{"compound": "Cl_Mo substitutional defect at the coincidence-site interface of tetragonal-phase MoSi2(110) and Ta-terminated WC-structured TaN(0001)", "system": "solute on an Mo site, 0.3 Å from the interface, 0.71 nm²/solute, 4:9 matched surface cells, rotated 0.1°, TaN strained by 2.8%/2.5%", "method": "r²SCAN", "remark": "not checked against measurements; an idealized interface, with no sites tried inside the TaN; the solute relaxes over 1 Å off that site", "impurity segregation energy with respect to a substitutional lattice site in bulk MoSi2 (negative if bound) [eV]": -1.36}
{"compound": "S_Si substitutional defect at the (103) symmetric [010]-tilt grain boundary in C11b MoSi2", "system": "solute coverage of one atom per 0.99 nm²", "method": "r²SCAN", "remark": "not checked against measurements", "energy of the solute at its most stable segregation site minus that on a substitutional site in bulk MoSi2 [eV]": -0.42}
{"compound": "Mo substituting for Si at the coincidence interface of tetragonal MoSi2(110) with β-Si3N4(0001)", "system": "substituting for Si 0.4 Å from the interface plane, one antisite atom per 0.53 nm², matched at 3:1 surface cells, rotated by 29.9°, Si3N4 strained by 3.1% and 2.8%", "method": "r²SCAN", "remark": "not checked against measurements; an idealized interface, with no sites tried inside the Si3N4", "impurity segregation energy with respect to a substitutional lattice site in bulk MoSi2 (negative if bound) [eV]": -2.60}
{"compound": "Si substituting for Mo at the coincidence interface of tetragonal MoSi2(110) with Ru(0001)", "system": "one antisite atom per 1.24 nm², matched at 7:19 surface cells, rotated by 4.2°, Ru strained by 1.6% and 1.3%", "method": "RPBE", "remark": "not checked against measurements; an idealized interface, with no sites tried inside the Ru; a lower structure may exist; a lower, rearranged form isn't counted", "energy of the solute at its most stable segregation site minus that on a substitutional site in bulk MoSi2 [eV]": -3.61}
{"compound": "As_Si substitutional defect at the coincidence-site interface of tetragonal-phase MoSi2(110) and Ti-terminated TiN(111)", "system": "Γ = 1/0.71 atoms/nm², 4:9 interface supercell, twisted by 0.1°, TiN lattice strained 0.9% and 0.6%", "method": "RPBE", "remark": "not checked against measurements; an idealized interface, with no sites tried inside the TiN", "energy of the solute at its most stable segregation site minus that on a substitutional site in bulk MoSi2 [eV]": -0.43}
{"compound": "Si substituting for Mo at the metastable form of the coincidence interface of tetragonal MoSi2(110) with O-terminated α-quartz SiO2(0001)", "system": "substituting for Mo 1.7 Å from the interface plane, one antisite atom per 1.59 nm², matched at 9:7 surface cells, rotated by 19°, SiO2 strained by 4.4% and 4%", "method": "r²SCAN", "remark": "not checked against measurements; an idealized interface, with no sites tried inside the SiO2; the partner has distorted; the clean interface may be only metastable; the host has moments that may be an artifact", "impurity segregation energy with respect to a substitutional lattice site in bulk MoSi2 (negative if bound) [eV]": -7.12}
{"compound": "S substituting for Si at the coincidence interface of tetragonal MoSi2(110) with bcc Ta(110)", "system": "substituting on the most open Si site, one solute atom per 1.06 nm², matched at 3:7 surface cells, rotated by 24.7°, Ta strained by 1.4% and -3.1%", "method": "r²SCAN", "remark": "not checked against measurements; an idealized interface, with no sites tried inside the Ta", "impurity segregation energy with respect to a substitutional lattice site in bulk MoSi2 (negative if bound) [eV]": -1.01}
{"compound": "As substituting for Si at the coincidence interface of tetragonal MoSi2(110) with Si-terminated 3C-SiC(111)", "system": "substituting on the most open Si site, one solute atom per 0.71 nm², matched at 4:9 surface cells, rotated by 0.1°, SiC strained by -2% and -2.3%", "method": "r²SCAN", "remark": "not checked against measurements; an idealized interface, with no sites tried inside the SiC", "impurity segregation energy with respect to a substitutional lattice site in bulk MoSi2 (negative if bound) [eV]": -0.57}